* ordered ScTe₀.₅S₀.₅ [P6₃/mmc, #194], (0001) biaxial strain, ε = -3.6%: HSE06 DOS within ~0.2 eV of E_F 0.191 states/eV per atom, strain energy 26.54 meV/atom, mean in-plane stress (negative in compression) -5.834 GPa